{"compound": "SiHF2(a) → SiHF(a) + F(a) on the Ir(100) facet", "method": "RPBE//rev-vdW-DF2", "remark": "not checked against measurements", "reaction energy with each species adsorbed separately [eV]": 0.80}